Computed values

clean TiN(100) surface, surface Ti atom (bonded to 5 N, and to Cl of the adsorbate; level with the adsorbate-free surface's top heavy atom; one of 2 alike) beside the adsorbed product of the step TiCl4 → TiCl3* + Cl*, surface coverage 0.86 nm⁻²; r²SCAN ΔSCF on r²SCAN+rVV10 geometries (remark: its lab check passed, but had no case like this; not fully relaxed in its magnetic state; its calibration, in a metal, may not carry over; the product may have lower forms); BE(Ti 2p3/2) relative to the Fermi edge with single-line experimental calibration 454.78 eV
bare (001) surface of C54-TiSi₂, surface Ti atom (bonded to 8 Si, and to Cl and Mo of the adsorbate; level with the adsorbate-free surface's top heavy atom) beside intact adsorbed MoOCl4, surface coverage 0.64 nm⁻²; PBEsol ΔSCF on r²SCAN+rVV10 geometries (remark: its lab check passed, but had no case like this; the thin slab distorts; the surface is metastable, as it has a lower form; partly dissociated, with a bond stretched by over 18%; its calibration, in a metal, may not carry over; at best metastable, as a reacted form is lower); BE(Ti 2p3/2) relative to the Fermi edge with single-line experimental calibration 454.00 eV
amorphous HfO2 and amorphous SiO2 between TiN(001) electrodes with 1.7 more O per nm², Ti atom (bonded to 5 N at 1.99 to 2.16 Å and 1 F at 2.25 Å; bonded to the added F; in the electrode's outer plane against the amorphous HfO2) at F on O's site (2.1 Å into the amorphous HfO2 from the electrode's outer plane) in a stack; PBEsol ΔSCF on r²SCAN geometries (remark: atoms' shifts narrowly missed their lab check; one small model of the interface; the stack has a lower, rebuilt form); Ti 2p3/2 XPS peak position in binding energy (E_F = 0, calibrated to one measured peak) 455.62 eV; Ti 2p BE shift vs. the mean BE inside the defect-free electrode 0.05 eV; Ti 2p core-level shift in the initial-state approximation, relative to the average for atoms inside the electrode in the absence of the defect 0.07 eV; core-hole relaxation part of the Ti 2p chemical shift with respect to the average line inside the electrode in the pristine structure -0.02 eV
hydroxylated anatase TiO2(001), with 4.7 terminal OH per nm², surface Ti atom (bonded to 6 O; 1.5 Å below the adsorbate-free surface's top heavy atom; Ti-O 1.83 to 2.18 Å) beside intact adsorbed ZrCl4, coverage 0.78 per nm²; PBEsol ΔSCF on r²SCAN+rVV10 geometries (remark: its lab check passed, but had no case like this; the real surface's full reconstruction is left out; its calibration, in a metal, may not carry over; less sure, as electrons probably drifted into a level that the hole pulls down; less sure for a transition metal in a compound); BE(Ti 2p3/2) relative to E_vac of the surface prior to adsorption (single-line experimental calibration) 463.01 eV
bare Ti(0001) slab, surface Ti atom (bonded to 9 Ti, and to 2 Cl and Mo of the adsorbate; level with the adsorbate-free surface's top heavy atom; one of 2 alike) beside the adsorbed product of the step MoCl5 → MoCl4* + Cl*, surface coverage 0.84 nm⁻²; r²SCAN ΔSCF on r²SCAN+rVV10 geometries (remark: its lab check passed, but had no case like this; the product may have lower forms); BE(Ti 2p3/2) relative to the Fermi edge with single-line experimental calibration 453.61 eV; Ti 2p3/2 core-level shift with respect to the substrate line -0.11 eV; initial-state contribution to the substrate-referenced titanium 2p3/2 binding-energy shift -0.05 eV; final-state component of the Ti 2p3/2 CLS (referenced to the substrate line) -0.06 eV
OH/H-terminated Ge(100)-(2×1) (one of each per dimer, all OH on the same side of the dimer row), Ti atom (in C9H21O3Ti; bonded to 3 O, and to O of the surface) of the adsorbed product of the step O-H* + Ti(OiPr)4 → O-Ti(OiPr)3* + iPrOH, surface coverage 0.78 nm⁻²; HSE06 ΔSCF on r²SCAN+rVV10 geometries (remark: its lab check passed, but had no case like this; its calibration, in a metal, may not carry over; the product may have lower forms; less sure, as electrons probably drifted into a level that the hole pulls down; less sure for a transition metal in a compound); BE(Ti 2p3/2) relative to E_vac of the surface prior to adsorption (single-line experimental calibration) 461.67 eV
a-Al₂O₃ between two TiN(001) contacts, Ti atom (bonded to 1 O at 1.97 Å and 5 N at 2.05 to 2.21 Å; bonded to the added O; in the electrode's outer plane) at interstitial O (1.9 Å into the amorphous Al2O3 from the electrode's outer plane) in a stack; PBEsol ΔSCF on r²SCAN geometries (remark: atoms' shifts narrowly missed their lab check; one small model of the interface; the stack has a lower, rebuilt form; includes a wider rearrangement of the stack); Ti 2p3/2 XPS peak position in binding energy (E_F = 0, calibrated to one measured peak) 455.77 eV; Ti 2p BE shift vs. the mean BE inside the defect-free electrode 0.16 eV; Ti 2p core-level shift in the initial-state approximation, relative to the average for atoms inside the electrode in the absence of the defect 0.25 eV; core-hole relaxation part of the Ti 2p chemical shift with respect to the average line inside the electrode in the pristine structure -0.09 eV
InGaZnO₄ (amorphous, 6.9 surface OH per nm²), Ti atom (in C6H15O3Ti; bonded to 3 O, and to 2 O of the surface) of the adsorbed product of the step O-Ti(OiPr)3* + H2O → O-Ti(OH)(OiPr)2* + iPrOH (earlier: Ti(OiPr)4 binds at O-H and loses OiPr as iPrOH), surface coverage 0.86 nm⁻²; HSE06 ΔSCF on r²SCAN+rVV10 geometries (remark: its lab check passed, but had no case like this; one small patch, and a learned potential made the glass; the surface is metastable, as it has a lower form; its calibration, in a metal, may not carry over; the product may have lower forms; less sure for a transition metal in a compound); BE(Ti 2p3/2) relative to E_vac of the surface prior to adsorption (single-line experimental calibration) 462.47 eV
bare Ir(111), Ti atom (in Cl3Ti; bonded to 3 Cl, and to 3 Ir of the surface) of the adsorbed product of the step TiCl4 → TiCl3* + Cl*, coverage 0.98 per nm²; r²SCAN ΔSCF on r²SCAN+rVV10 geometries (remark: its lab check passed, but had no case like this; its calibration, in a metal, may not carry over; the product may have lower forms; less sure for a transition metal in a compound); BE(Ti 2p3/2) relative to the Fermi edge with single-line experimental calibration 455.19 eV